r2SCAN+rVV10 predicts that a surface Mo atom (bonded to 10 Mo, and to Cl of the adsorbate; level with the adsorbate-free surface's top heavy atom; one of 2 alike) beside intact adsorbed AlCl3 on clean (110) surface of molybdenum (adsorption density 0.89 nm⁻²) (remark: at best metastable, as a reacted form is lower) has a shortest bond length Mo-Mo of 2.67 Å, a longest bond length Mo-Mo of 3.21 Å and a bond length Mo-Cl (to the adsorbate) of 2.58 Å.